DFT results

Pd3In (Pm-3m), -0.8% uniaxial strain along [111] by vdW-DF3-opt1 => electronic DOS in a window of about ±0.2 eV centered on the Fermi energy 0.823 states/eV per atom, mean Fermi velocity ⟨v<sub>F</sub>⟩ 3.507 10⁵ m/s, strain energy per atom 0.603 meV atom⁻¹, σ<sub>uniaxial</sub> (tensile > 0) -1.504 GPa